Calculated properties

- H-terminated Si(001)-(2×1), band of the bend of H bonded to two Si (mixed with the bend of SiH bonded to two Si; the higher in wavenumber of 2 such; one mode per cell) at the reacting site after the step H* + H* → H2(g) (with both atoms from the first of two neighbouring top atoms that aren't dimerised (SiH-H and SiH-H); each site atom also has an outer H), cell covering 2.4 square nanometres: rev-vdW-DF2 (remark: not checked against measurements; the product may have lower forms) infrared intensity per cell for polarization perpendicular to the surface 0.9 km/mol
- W (Im-3m), ordered alloy formed by replacing 1 out of every 16 W atoms with Sb, uncharged W15Sb ordered cell, symmetry Pm-3m, pulled along [100] under uniaxial stress: r²SCAN spacing of the W-W neighbours stretched most by the load at 0% strain in tension 3.229 Å, spacing of the W-W neighbours stretched most by the load at 1% strain in tension 3.265 Å, spacing of the W-W neighbours stretched most by the load at 2.5% strain in tension 3.318 Å, spacing of the W-W neighbours stretched most by the load at 5% strain in tension 3.408 Å, spacing of the W-W neighbours stretched most by the load at 7.5% strain in tension 3.501 Å, spacing of the W-W neighbours stretched most by the load at 10% strain in tension 3.594 Å
- amorphous In-Ga-Zn oxide (In:Ga:Zn = 1:4:1), Ga atom (bonded to 4 O; 2.76 Å from the defect) at interstitial H (charge -1; as H on metal; nearest metals Ga at 1.8 Å, In at 1.9 Å, Ga at 2.8 Å, Ga at 3.0 Å and Zn at 3.2 Å): HSE06 on r2SCAN geometries (remark: such values missed their lab check; a learned potential made the glass; usually not the lowest form at this charge) C_Q(⁷¹Ga) 13.6 MHz
- SiCl4* → SiCl3* + Cl* step on Si-terminated t-MoSi2(112) at a N(CH3)2 precoverage of 4.0 nm⁻², 1.24 nm² of surface per periodic cell: harmonic transition-state theory on r2SCAN+rVV10//rev-vdW-DF2 (remark: the same calculation in rev-vdW-DF2 missed its lab check on clean surfaces' barriers; the barrier may be too low, as DFT didn't follow the whole path; may be too fast, as any rise to the separated fragments isn't counted) log10 of the rate constant of the forward reaction in s⁻¹ at 200 °C 2.2, log10 of the rate constant of the forward reaction in s⁻¹ at 300 °C 4.1, log10 of the rate constant of the forward reaction in s⁻¹ at 400 °C 5.5, log10 of the unblocked reaction probability per gas-surface encounter at 300 °C (no blocking by the layer) -8.4
- one vanadium atom on an unsupported 1T-PtS2 monolayer with two sulfur vacancies, one on each side, at the closest possible distance: RPBE on r2SCAN+rVV10 geometries (remark: not checked against measurements; may not be converged; the empty opening is metastable; a lower state that displaces an atom of the sheet isn't counted) penetration barrier through the sheet from the most stable site 0.57 eV
- fluorinated monoclinic HfO2(-111), with 18.3 F per nm², Zr atom (bonded to 4 N, and to 2 F of the surface) of intact adsorbed Zr(NMe2)4, coverage 0.76 per nm²: HSE06 ΔSCF on r2SCAN+rVV10 geometries (remark: its lab check passed, but had no case like this; the surface is metastable, as it has a lower form; its calibration, in a metal, may not carry over; a bond of the surface opens; less sure for a transition metal in a compound) Zr 3d5/2 binding energy (referenced to the vacuum level of the adsorbate-free surface, calibrated to one measured line) 187.88 eV
- amorphous indium gallium zinc oxide with an atomic ratio of In:Ga:Zn = 10:1:1, O atom (bonded to 4 In; 3.04 Å from the defect) at an O vacancy with one H 2.5 Å away (charge -1; as H on metal; the missing O was bonded to 2 In and 1 Ga; the metals nearest to the vacant site are In at 1.4 Å, Ga at 1.6 Å, In at 2.2 Å, In at 3.2 Å and In at 3.5 Å): r²SCAN (remark: such values missed their lab check; a learned potential made the glass; metals trap two of the electrons, and in HSE06 such forms are almost never as stable as charge +1) ¹⁷O QCC (C_Q) -1.81 MHz, asymmetry η_Q of the quadrupole coupling tensor 0.35
- vacuum-separated Hf0.5Zr0.5O2 (011) slab containing 8 cation planes and constructed from the non-centrosymmetric orthorhombic structure (space group Pca2_1), polarization along c, alternating Hf and Zr planes, 1 O replaced by NH per 37 Å² cell on each surface: HSE06 on r2SCAN+rVV10 geometries (remark: not checked against measurements; it may have no barrier to the lower form; sensitive to the arrangement of H; only metastable; the k-mesh can miss a band edge) ionisation energy of the positively polarised face 5.61 eV, ionization potential of the negatively polarized surface 6.82 eV, EA (positive polar face) 1.47 eV, EA of the negatively polarized surface 2.68 eV, calculated E_gap (counting any surface states) 4.1 eV
- single Cd atom on suspended single-layer 1H-MoSe2 with one V_Se in the top face: rev-vdW-DF2 on r2SCAN+rVV10 geometries (remark: the same calculation in r2SCAN+rVV10 missed its lab check) E_ads at the most favorable site, referenced to the isolated atom, positive for binding 0.38 eV, energy at the penetration transition state, referenced to the free atom 4.46 eV, relative energy of the deepest site (zero: adatom on pristine sheet) -0.21 eV, energy of the penetration transition state referenced to the adatom on the pristine sheet 4.63 eV
- C1 Ti1 (Fm-3m), Bi diffusion by exchange with a vacancy, Ti sublattice, paired with V_Ti, rich limits at the elemental references or the onset of spontaneous vacancy formation, other compounds not considered: PBEsol on r2SCAN geometries (remark: the same calculation in r2SCAN missed its lab check; a lower path may be missing; diffusion in real samples may be far faster) activation energy for diffusion including vacancy formation in the titanium-rich limit 7.37 eV, activation energy for diffusion including vacancy formation in the carbon-rich limit 6.70 eV
- Al7 In1 N8 (Cm), Au(i) defect, ordered alloy: HSE (remark: a lower state may be missing; a further charge may be stable; this method missed its lab check) highest stable charge state 1 e, minimum stable charge q_min -1 e
- Ge-O bond cleavage in Ge(OH)3-OGe(OH)3 by (COOH)2(aq), with Ge(OH)3-OGe(OH)3 as a model cluster for GeO2, explicit solvation by 3 further H2O, 1 mol dm⁻³ etchant, by an associative mechanism: ωB97M-V/SMD//B3LYP-D4 (remark: this method missed its lab check) effective activation Gibbs energy at 25 °C (maximum rise above the lowest preceding minimum, reactants included) 54.0 kJ mol⁻¹, log10 of the Eyring rate constant per bond (s⁻¹) at 25 °C and 1 M etchant 3.3, log_10 of the second-order transition-state theory rate constant per bond in M⁻¹ s⁻¹ (25 °C, dilute limit) 3.3
- SiF4 adsorbed on bare hexagonal La2O3(0001), coverage 0.83 per nm², intact: r2SCAN+rVV10 Bader net charge on the adsorbed molecule or its fragments -0.08 e, VL shift upon adsorption 0.98 eV
- bare rutile SnO2(110), ordered monolayer of the thiol C6HF5S (R-SH → RS* + H*, R = pentafluorophenyl, H* on a surface anion), 1.86 × 10¹⁴ molecules/cm², 2 per cell: BEEF-vdW on rev-vdW-DF2 geometries (remark: not checked against measurements; sensitive to the slab's thickness) ΔE_rxn per molecule (vs uncoated surface + gas, negative if favourable) -1.96 eV
- reaction Ni(tmeda)Cl2* → Ni(tmeda)Cl* + Cl* on Al-terminated NiAl(100), tmeda: tetramethylethylenediamine: harmonic transition-state theory on rev-vdW-DF2 (remark: this method missed its lab check on barriers; it probably has a faster way to split) log10 of the rate constant of the forward reaction in s⁻¹ at 200 °C 11.6, log10 of the rate constant of the forward reaction in s⁻¹ at 300 °C 11.7, log10 of the rate constant of the forward reaction in s⁻¹ at 400 °C 11.9, log₁₀(k_−1/s⁻¹), reverse step, per site with θ = 1 for each reacting adsorbate, T = 300 °C 9.0, log₁₀ of the surface reaction probability per collision from the gas phase at 300 °C 0.0
- 4H-SiC (P63mc), Al(Si)-Al(Si) pair, 4H polytype, charge 0, spin 1, on the quasi-cubic site of Si and the quasi-cubic site of Si, about Cs symmetry, nucleus: C with 3 Si at 1.86 Å and 1 Al at 1.97 Å, 3.26 Å from the atom with the most spin, mean of 2 alike: HSE (remark: the ground state is unsure; probably depends on the cell's size) A(¹³C) principal value (smallest in magnitude) 0.57 MHz, intermediate-magnitude principal value of the ¹³C hyperfine tensor -2.04 MHz, largest-magnitude principal component of the carbon-13 HFC tensor 8.88 MHz, core-polarization correction to the ¹³C Fermi-contact hyperfine coupling -5.05 MHz